r2SCAN+rVV10 gives nickel ferrite (100) [spinel (110)] on a PZT 50/50 (100) [perovskite (110)] substrate a shortest distance across of 1.87 Å. r2SCAN+rVV10 gives dimolybdenum carbide (010) on a cubic gallium nitride (110) substrate a shortest distance across of 2.06 Å and an interface dipole of -0.20 eV. r2SCAN+rVV10 gives trivanadium silicide (110) on a potassium sulfide (111) substrate a shortest distance across of 2.43 Å and an interface dipole of 2.98 eV. r2SCAN+rVV10 predicts that Pm-3n Nb3Pt(110) on F-43m CdSe(110) has a shortest distance across of 2.57 Å and an interface dipole of -0.65 eV. r2SCAN+rVV10 predicts that P4/nmm PaAs2(101) on R-3m La2GeI2(0001) has a shortest distance across of 3.75 Å and an interface dipole of 0.16 eV. r2SCAN+rVV10 predicts that rhodium(111) on a CaGa4O7(100) substrate has a shortest distance across of 2.04 Å and an interface dipole of -0.48 eV. r2SCAN+rVV10 gives platinum(111) on a SrCaSi(001) substrate a shortest distance across of 2.34 Å and an interface dipole of 3.39 eV. r2SCAN+rVV10 gives Pnma MoGe2(100) on P63/mmc InGaO3(0001) a shortest distance across of 1.91 Å and an interface dipole of 0.74 eV.